[TASK] near-interfacial O vacancy in the am-Al2O3/ZnO(11-20) heterostructure, 2.1 Å into the amorphous Al2O3 from interface 1, at a site bonded to 3 Al (remark: one site in one model; shallow levels aren't counted; a lower structure may be missing): stable charge across the gap of ZnO = 2 e